With r2SCAN+rVV10, we obtain for one Ne atom in non-crystalline SnO2 (at one cell's bottleneck, in a ring of 5 Sn and 5 O atoms, centred 1.67 Å from the nearest atom of the undisturbed glass, closest contact Ne to O 2.22 Å, at the transition state) (remark: a learned potential made the glass) a QTAIM charge of Ne of -0.06 e, a maximum atomic displacement of the glass of 0.58 Å and a glass strain energy of 0.74 eV.
With r2SCAN+rVV10, we obtain for a shorted capacitor of tetragonal (P4mm) PbZr0.5Ti0.5O3 (001) between Ir(001) electrodes (16 cation planes thick, ending in (Zr,Ti)O2 below and PbO above, ordered alloy, fcc Ir strained to fit the film, abrupt single-domain model, polarized away from the top interface, planes counted from the interface that the polarization points away from) (remark: not checked against measurements) a cation–anion polar displacement along the film normal in cation plane 1 of 0.53 Å, a cation–anion polar displacement along the film normal in cation plane 2 of 0.29 Å, a cation–anion polar displacement along the film normal in cation plane 3 of 0.41 Å, a cation–anion polar displacement along the film normal in cation plane 4 of 0.31 Å, a cation–anion polar displacement along the film normal in cation plane 5 of 0.41 Å and a cation–anion polar displacement along the film normal in cation plane 6 of 0.31 Å.
Calculations on a Ga atom (with a share of the trapped electrons; neighbours O at 1.85, 1.95, 1.95 and 2.12 Å; nearest metal In at 2.74 Å; 1.94 Å from the defect) at an O vacancy with one H 2.4 Å away (charge -1; as H on metal; the missing O was bonded to 2 In, 1 Ga and 1 Zn; the metals nearest to the vacant site are In at 1.7 Å, Ga at 1.9 Å, Zn at 2.3 Å, In at 2.6 Å and Zn at 3.4 Å) in amorphous InGaZnO_x (In/Ga/Zn molar ratio 1/3/6) with HSE06 ΔSCF on r2SCAN geometries (remark: not checked against measurements; a learned potential made the glass; it may ionize in a larger cell; metals trap two of the electrons, and in HSE06 such forms are almost never as stable as charge +1; without the cell's charged background, about 0.2 eV higher per unit of positive charge) yield a Ga 2p chemical shift in binding energy, referenced to the average of all Ga sites in the defect-free film of -0.84 eV.
With ωB97X-D3(BJ), we obtain for the homogeneous gas reaction Zn(C2H5)2 + CH3 → Zn(C2H4)(C2H5) + CH4 (abstraction route) a d(C-H) for the reacting bond of reactant 1 of 1.10 Å, a Mayer bond order (MBO) of the reactive C–H bond in the first reactant of 0.98, a q_Hirshfeld(Zn) in the first reactant of 0.48 e and a Hirshfeld atomic charge of the carbon at the reaction centre in the first reactant of -0.14 e.
With transition-state theory on r2SCAN+rVV10, we obtain for the etch step (*Si)SiF3 + Cl(g) → *Si• + SiClF3(g) (Cl• breaking the last Si-Si back bond; once the site has reacted with 2 F2) on Si(100)-(2×1), with one F on each dimer atom (1.18 nm² cell) (remark: this method missed its lab check on barriers; a barrierless path may exist; semilocal DFT tends to lower or remove radicals' barriers) a log10(k/s⁻¹) from the adsorbed state at 25 °C of 9.9 and a log10(k/s⁻¹) from the adsorbed state at 250 °C of 10.9.
Calculations on a substrate-free film of 4 cation layers cut parallel to (110) from crystalline TiO2 of the α-PbO2 structure type (Pbcn) (indices for (a, b, c) = (4.5, 5.5, 4.9) Å, 3 H2O(ads) per 35 Å² on each side) with one-shot HSE06 on r2SCAN+rVV10 orbitals and geometries (remark: not checked against measurements; some molecules are loosely bound and turn easily; sensitive to the arrangement of H; one-shot gaps come out too wide in this compound; the k-mesh can miss a band edge) yield an electron affinity from the bulk band edge for the surface with the higher vacuum level of 3.32 eV and a bulk-based EA of the surface with the lower E_vac of 2.91 eV.
With HSE06, we obtain for the (F_O + Hf_Al) complex in alpha-Al2O3 (charge +1, spin 1/2, about C1 symmetry, nucleus: O with 4 Al at 1.88 to 2.04 Å, 3.03 Å from the atom with the most spin) an isotropic hyperfine parameter a for ¹⁷O of -31.8 MHz, a uniaxial hyperfine constant b of the oxygen-17 nucleus (A∥ = a + 2b) of -2.87 MHz, a nuclear quadrupole coupling constant of ¹⁷O of 2.43 MHz, an EFG asymmetry (Vxx − Vyy)/Vzz of 0.24, a net unpaired spin inside the atomic Voronoi polyhedron of 0.026 electrons and a s-orbital spin population in the atom's PAW sphere of 0.003 electrons.
With LDA on rescaled PBEsol geometries, we obtain for the (243) surface of TiN in Fm-3m (unreconstructed, vicinal to Ti-ended (111), second lowest-energy edge termination in PBEsol at midway chemical potentials, whose least coordinated atom is Ti with 2 neighbours, stoichiometric) (remark: not checked against measurements) a vacuum work function of 4.06 eV. Experiment gives TiN (Fm-3m) a work function of 4.7 eV.
Calculations on the ligand transfer F* + BCl3 → Cl* + BFCl2, which hands Cl to a top Sc atom (originally bonded to 6 F) on sixfold-coordinated site on ScF3(100) (surface unit cell of 1.62 nm²) with HSE06-D3(BJ)//r2SCAN+rVV10 (remark: not checked against measurements) yield an adsorption energy of the unreacted molecule (negative = exothermic) of -1.17 eV, a reaction energy ΔE = E(separated products) − E(separated reactants) of -0.50 eV, an energy change from the separated reactants to the products as adsorbed, desorption not included of -1.79 eV and a product desorption energy of 1.29 eV.
With optB88-vdW on rev-vdW-DF2 geometries, we obtain for an ordered monolayer of the carboxylic acid C7H5F9O2 (R-COOH → RCOO* + ½ H2, R = 1H,1H,2H,2H-perfluorohexyl) on clean Al(111) single-crystal surface (remark: this kind of calculation missed its lab check) a packing density with the lowest energy per molecule among 2.42, 2.9 and 3.63 of 3.63 molecules/nm².
With r2SCAN molecular dynamics, we obtain for the recoil ejection of Hf from the surface of m-HfO2(-111) bearing 2.3 nm⁻² terminal and 2.3 nm⁻² bridging OH, then with Br substituted for OH at 0.8 nm⁻² (kick along the outward normal to the Hf atom, which has 6 Hf-O and 1 Hf-Br bonds to the surface and lies 2.12 Å below the highest atom, 1.31 nm² cell at 0 K, one trajectory after a recoil of 22.12 eV, the departing fragment being the kicked atoms with any ligands that hung on them, less any that have broken away) a kinetic energy associated with the fragment's normal velocity at 11.8 fs of 19.93 eV, a kinetic energy associated with the fragment's normal velocity at 22.3 fs of 16.63 eV, a kinetic energy associated with the fragment's normal velocity at 34.3 fs of 12.97 eV, a kinetic energy associated with the fragment's normal velocity at 49.3 fs of 8.93 eV, a kinetic energy associated with the fragment's normal velocity at 67.3 fs of 4.98 eV and a kinetic energy associated with the fragment's normal velocity at 94.3 fs of 1.93 eV.
With binary-encounter-Bethe (BEB) theory on G0W0 levels//ωB97X-D3(BJ), we obtain for gaseous AlF3(CO) (name: carbonyltrifluoroaluminium) (remark: not checked against measurements) an electron-impact total ionization cross section (TICS) at 15 eV of 0.00956 Å², an electron-impact total ionization cross section (TICS) at 20 eV of 1.11 Å², an electron-impact total ionization cross section (TICS) at 30 eV of 3.73 Å², an electron-impact total ionization cross section (TICS) at 50 eV of 6.56 Å², an electron-impact total ionization cross section (TICS) at 70 eV of 7.73 Å² and an electron-impact total ionization cross section (TICS) at 100 eV of 8.23 Å².
Calculations on an In atom (bonded to 5 O and 1 H; to 6 O without the defect; 2.36 Å from the defect) at an O vacancy holding one H (charge -1; as H on metal; the missing O was bonded to 2 In and 1 Ga; nearest metals Ga at 1.6 Å, In at 2.4 Å, In at 2.5 Å, Ga at 3.2 Å and Ga at 3.4 Å) in amorphous In-Ga-O with In:Ga = 1:2 with r2SCAN (remark: such values missed their lab check, which had only other elements; a learned potential made the glass; metals trap two of the electrons, and in HSE06 such forms are almost never as stable as charge +1; includes a lasting rearrangement of the glass) yield a ¹¹⁵In quadrupolar coupling constant C_Q of 388 MHz and an electric-field-gradient (EFG) asymmetry η of 0.61.
Calculations on gaseous Se(NEt2)(OH)⁺ (doublet, cation of: (diethylamido)(hydroxo)selenium) with ωB97X-D3(BJ) (remark: the ion is at best metastable) yield a Se–N distance of 1.781 Å, a Se–O distance of 1.743 Å and a θ(N–Se–O) of 99 °.
Calculations on the band of the symmetric Mo-F stretch of F bonded to three Mo (3 modes per cell) at the reacting site after the step WF4* → WF3* + F* (earlier: WF6 dissociates at its bond to F, then the fragment gives F to the face) on uncovered (110) face of molybdenum (1.1 nm² supercell) with r2SCAN+rVV10 (remark: such values missed their lab check in r2SCAN+rVV10; the product may have lower forms) yield a harmonic wave number of the lowest-energy mode in the band of 410 cm-1 and a highest harmonic frequency in the band of 429 cm-1.
Calculations on thallium-doped diamond (Fd-3m, 1.56% of C sites substituted, 2.8×10²¹ cm⁻³) (periodic neutral impurities, r2SCAN lattice of the undoped host, spin-orbit coupling neglected) with HSE06 on r2SCAN geometries (remark: not checked against measurements) yield a doping-induced conduction band edge shift (aligned at the host cores) of 0.034 eV, a retained spectral weight at the conduction band minimum (CBM) of 88 %, a thallium character of the conduction band edge of 3.4 % and a conduction band edge spin splitting (minority minus majority) of 0.017 eV.
With harmonic transition-state theory on r2SCAN+rVV10//rev-vdW-DF2, we obtain for the reaction Al(N(CH3)2)2(Me-amd)* → Al(N(CH3)2)2* + Me-amd* on Al/Cu-terminated η2-CuAl(001) (axes b < c < a) (Me-amd: N,N'-dimethylacetamidinate) (remark: the same calculation in rev-vdW-DF2 missed its lab check on barriers; the barrier may be too low, as DFT didn't follow the whole path) a base-10 logarithm of the forward reaction rate constant in s⁻¹ at 200 °C of 4.1, a base-10 logarithm of the forward reaction rate constant in s⁻¹ at 300 °C of 5.9, a base-10 logarithm of the forward reaction rate constant in s⁻¹ at 400 °C of 7.1, a base-10 logarithm of the per-site reverse rate constant in s⁻¹ at 300 °C and unit coverages of 0.3 and a log10 of the reactive uptake coefficient per gas-surface collision at T = 300 °C of 0.0.
Calculations on the reaction Ru(cymene)(tmm)* → Ru(cyclo[C(CH(CH3)2)CHCHC(CH2)CHCH])(tmm)* + H* on Ru(0001) precovered with 5.0 O per nm² (1.59 nm² cell, cymene: p-cymene, tmm: trimethylenemethane) with r2SCAN+rVV10//rev-vdW-DF2 (remark: the same calculation in rev-vdW-DF2 missed its lab check on clean surfaces' barriers; any barrier to entering the layer is left out) yield an apparent activation barrier, referenced to the gas-phase reactant of -1.41 eV.
With r2SCAN, we obtain for ZnTe (F-43m) with Br on 1.56% of the Te sites (2.8×10²⁰ cm⁻³) (periodic array of neutral dopants, at the undoped r2SCAN+rVV10 lattice, no spin-orbit coupling) (remark: not checked against measurements) an EF − EC (rigid-band approximation, undoped host at the same electron concentration) of 0.485 eV and a density of states at EF with the host bands unperturbed and EF shifted to give the same electron concentration of 2.6e+21 per eV per cm³.
Calculations on an O atom (bonded to 2 In and 1 Ga; 2.82 Å from the defect) at interstitial H (charge -1; as a hydroxyl; nearest metals Ga at 2.3 Å, In at 2.3 Å, In at 2.6 Å, In at 2.9 Å and Ga at 2.9 Å) in amorphous InGaZnO_x (In/Ga/Zn molar ratio 3/2/1) with LAK on r2SCAN geometries (remark: such values missed their lab check; a learned potential made the glass; it may ionize in a larger cell; metals trap two of the electrons, and in HSE06 such forms are almost never as stable as charge +1) yield a ¹⁷O QCC (C_Q) of 5.33 MHz.
With PBEsol, we obtain for Al on Ta's site in a stack of amorphous Ta2O5 between TiN(001) electrodes with 5.2 more O per nm² (2.8 Å from the electrode's outer plane at interface 1, at a site bonded to 1 N + 6 O, 8.6×10¹³ per cm²) (remark: one site in one model; includes a wider rearrangement of the stack; only its sign was checked against measurements) a shift of the metal/oxide barrier for electrons (positive toward higher effective work function) of -0.03 eV.
With ωB97X-V, we obtain for the gas-phase protolysis Ru(Me-amd)2(CO)2 + HI → Ru(Me-amd)I(CO)2 + HMe-amd (HMe-amd: N,N'-dimethylacetamidine, Me-amd: N,N'-dimethylacetamidinate) a d(Ru–I) of the new bond in the first product of 2.64 Å, a Mayer's bond order for the new ruthenium-iodine bond in the first-listed product of 0.97 and a charge on Ru in the first product from Hirshfeld population analysis of 0.40 e.
With r2SCAN, we obtain for GaN in F-43m (sheared along [11-2] on (111), cell otherwise free to relax) a Ga-N bond length (most elongated bond of this type) under a shear strain of 17.5% of 1.965 Å, a Ga-N bond length (most elongated bond of this type) under a shear strain of 21% of 1.971 Å, a Ga-N bond length (most elongated bond of this type) under a shear strain of 24.5% of 1.977 Å, a Ga-N bond length (most elongated bond of this type) under a shear strain of 28% of 1.985 Å, a Ga-N bond length (most elongated bond of this type) under a shear strain of 31.5% of 1.993 Å and a Ga-N bond length (most elongated bond of this type) under a shear strain of 35% of 2.002 Å.
Calculations on the reaction Hf(N(CH3)2)4* → Hf(N(CH3)2)3* + N(CH3)2* on Si-terminated HfSi(210) (axes b < c < a) with r2SCAN+rVV10//rev-vdW-DF2 (remark: the same calculation in rev-vdW-DF2 missed its lab check) yield a forward activation barrier from the adsorbed reactant of 0.48 eV and an apparent activation barrier, referenced to the gas-phase reactant of -2.60 eV.
With HSE06 on r2SCAN geometries, we obtain for an O atom (bonded to 3 In and 1 Zn; 2.65 Å from the defect) at an O vacancy with one H 2.8 Å away (charge -1; as H on metal; the missing O was bonded to 2 In and 1 Zn; the metals nearest to the vacant site are In at 1.8 Å, Zn at 1.9 Å, In at 2.5 Å, Zn at 2.7 Å and In at 3.6 Å) in amorphous In-Zn-O with In:Zn = 5:1 (remark: such values missed their lab check; a learned potential made the glass; it may ionize in a larger cell; metals trap two of the electrons, and in HSE06 such forms are almost never as stable as charge +1) a ¹⁷O QCC (C_Q) of 1.54 MHz.
Calculations on Ge on La's site in hexagonal La2O3 in P-3m1 (net spin 1 μB at charge 0 and 0 μB at charge -1, in a metastable form at charge 0) with r2SCAN (remark: one charge is never the lowest (negative U); such barriers missed their lab check, and real ones can be far lower) yield a classical barrier to electron trapping by the defect in charge state 0, from configuration-coordinate curves of 0.37 eV and an Eb (Marcus), electron capture, q = 0 of 0.39 eV.
With r2SCAN with a full core hole, we obtain for an O atom (neighbours In at 2.11 Å (which has 5 O), In at 2.15 Å (6 O), In at 2.23 Å (4 O), In at 2.38 Å (6 O); 1.89 Å from the defect) at an O vacancy (charge 0; the missing O was bonded to 3 In; nearest metals In at 2.1 Å, In at 2.2 Å, In at 2.8 Å, In at 3.6 Å and In at 3.6 Å) in amorphous InGaZnO_x (In/Ga/Zn molar ratio 10/1/1) (convolved with a 1 eV broadening function, energies calibrated on the observed peak of ZnO) (remark: not checked against measurements; a learned potential made the glass; it may ionize in a larger cell; includes a lasting rearrangement of the glass) an O K-edge XANES peak height (absolute cross section, peak 1 of 2) of 0.99 Mb and an O K-edge XAS peak cross-section (peak 2 of 2) of 0.79 Mb.
With HSE06, we obtain for near-interface V_Si in a SiO2/Si0.75Ge0.25(001) stack (Si0.75Ge0.25 strained to Si) (2.2 Å inside Si0.75Ge0.25 measured from interface 1, 1 Ge + 3 Si first neighbours, Fermi energy at the top of the Si0.75Ge0.25 valence band, μ_Si referenced to Si) (remark: one site in one model; includes a wider rearrangement of the stack; the carrier is trapped on other atoms nearby; its rebonding leaves an atom further out short of a bond; not converged with the cell's size; not checked against measurements) a defect formation energy in charge state -1 of 2.69 eV.
With r2SCAN+rVV10, we obtain for a shorted capacitor of wurtzite Ga0.67Sc0.33N (0001) between C-ended TiC(111) electrodes (8 cation planes thick, ordered alloy with zigzag chains of the rarer cation, rock-salt TiC strained to fit the film, single domain, at the interface that the polarization points toward) (remark: not checked against measurements; the electrode is strained by up to 6.3%; an electrode reconstructed; an interface reacted) an interfacial Sc–Ti contact density (Sc in the film, Ti in the electrode) of 3.5 per nm², a closest Sc(film)···Ti(electrode) contact of 3.65 Å and an average Sc(film)–Ti(electrode) contact distance of 3.65 Å.
Calculations on the reaction O-Cu(hfac)* + H2 → O-CuH* + Hhfac (co-reactant's ligand exchange; following O-H* + Cu(hfac)2 → O-Cu(hfac)* + Hhfac; the grafted Cu is bonded to one O of the surface) on α-cristobalite SiO2(101) with 4.9 single silanols per nm² (1.63 nm² cell) with rev-vdW-DF2//r2SCAN+rVV10 (remark: not checked against measurements) yield a precursor-state adsorption energy before reaction (negative = bound) of -0.09 eV, a net reaction energy including product desorption, from separated reactants to separated products of 1.32 eV, an E_rxn with the gaseous product still adsorbed, relative to the separated reactants of 0.83 eV and a desorption energy of the gaseous product of 0.49 eV.
Calculations on single-layer α-In2Se3-structured Ga2SSe2 with atomic planes S/Ga/Se/Ga/Se from the bottom up (coherent reversal at constant lattice from tetrahedral-bottom, octahedral-top, s = all-atom path length, polar form with tetrahedral site at bottom) with r2SCAN+rVV10 (remark: not checked against measurements) yield an electrostatic potential difference at s = 2.27 Å (top vacuum minus bottom vacuum) of 0.26 V, an electrostatic potential difference at s = 2.58 Å (top vacuum minus bottom vacuum) of 0.51 V, an electrostatic potential difference at s = 2.89 Å (top vacuum minus bottom vacuum) of 0.78 V, an electrostatic potential difference at s = 3.31 Å (top vacuum minus bottom vacuum) of 1.15 V, an electrostatic potential difference at s = 3.64 Å (top vacuum minus bottom vacuum) of 1.39 V and an electrostatic potential difference at s = 3.96 Å (top vacuum minus bottom vacuum) of 1.54 V.
Calculations on the aqueous cleavage of the Ge-O bond of GeH2(SiH3)-OH (a cluster model of SiGe) by F⁻ (3 further explicit waters, etchant at 1 mol/L, associative path) with LC-ωPBE-D3(BJ)/SMD//B3LYP-D4 (remark: this method missed its lab check; rough, as its top isn't a saddle) yield a base-10 logarithm of the per-bond Eyring rate in s⁻¹ at 25 °C and an etchant concentration of 1 mol L⁻¹ of -2.9.